DFT results

compound; system; theory; remark; N_broken (slab bonds, final)
Br-passivated 2×1 Si(100) surface with each dimer atom capped by a single Br; one impact of a neutral 15 eV Ar atom, normal incidence, aimed 0.1 Å from the middle of the widest gap between the top atoms, path passing 1.90 Å from Si 1.2 Å below the top and 0.15 Å from Si 2.5 Å below the top, slab at 0 K; r2SCAN molecular dynamics; "not checked against measurements; a longer run might end differently; one trajectory, not a mean"; 0.00